Computed values

We ran DFT (PBEsol) on Be2PbZnTe4 in P3m1 and found that its volume is 28.1 Å³ per atom.

When SnGe2Si5 in I-42m is calculated with GFN1-xTB (tight binding) (remark: without LO-TO splitting), the highest zone-center phonon frequency is 457 cm⁻¹.